Calculated properties

With PBEsol, we obtain for iridium cluster (n = 6) on a monolayer WSe2 support (lowest-energy geometry found, no chemical reaction with the support) (remark: the same calculation in r2SCAN+rVV10 missed its lab check; rests on an intact structure that is metastable against reacting with the surface) an energy required to break up into separate 4- and 2-atom clusters on the surface of 5.20 eV.
Calculations on a cluster of 6 Ru atoms on the bare RuO2(110) surface (lowest-energy geometry found, no chemical reaction with the support) with PBEsol (remark: the same calculation in r2SCAN+rVV10 missed its lab check; rests on an intact structure that is metastable against reacting with the surface; the slab's magnetism may be an artefact) yield an energy required to break up into separate 4- and 2-atom clusters on the surface of 2.38 eV and an energy required to break up into separate 3- and 3-atom clusters on the surface of 2.69 eV.
With HSE06+D3(BJ)//r²SCAN+rVV10, we obtain for a cluster of 6 W atoms on the bare GaN(10-10) surface (lowest-energy geometry found, no chemical reaction with the support) (remark: the same calculation in r2SCAN+rVV10 missed its lab check; a larger cell may hold a lower, longer shape; rests on an intact structure that is metastable against reacting with the surface; the flat form isn't level) an energy required to break up into separate 4- and 2-atom clusters on the surface of 3.20 eV.
With r²SCAN+rVV10, we obtain for 6-atom Ta cluster on the Ir(111) surface (lowest-energy geometry found, no chemical reaction with the support) (remark: this method missed its lab check; a larger cell may hold a lower, longer shape; rests on an intact structure that is metastable against reacting with the surface; the program warned about an electronic state) an energy required to break up into separate 4- and 2-atom clusters on the surface of 0.30 eV.
With PBEsol, we obtain for rhodium cluster (n = 6) on a monolayer MoSe2 support (lowest-energy geometry found, no chemical reaction with the support) (remark: the same calculation in r2SCAN+rVV10 missed its lab check; rests on an intact structure that is metastable against reacting with the surface) an energy required to break up into separate 4- and 2-atom clusters on the surface of 2.38 eV and an energy required to break up into separate 3- and 3-atom clusters on the surface of 2.87 eV.
Calculations on a 6-atom Sb cluster on W(110) (lowest form found, unreacted with the surface) with RPBE (remark: the same calculation in r2SCAN+rVV10 missed its lab check; a larger cell may hold a lower, longer shape) yield an energy required to break up into separate 4- and 2-atom clusters on the surface of -0.04 eV.
Calculations on a 6-atom Ru cluster adsorbed on Si(111) whose top Si atoms each carry one CH3 (lowest-energy geometry found, no chemical reaction with the support) with HSE06+D3(BJ)//r²SCAN+rVV10 (remark: the same calculation in r2SCAN+rVV10 missed its lab check; a much lower form may have been missed; rests on an intact structure that is metastable against reacting with the surface; the program warned about an electronic state) yield an energy required to break up into separate 4- and 2-atom clusters on the surface of 4.92 eV.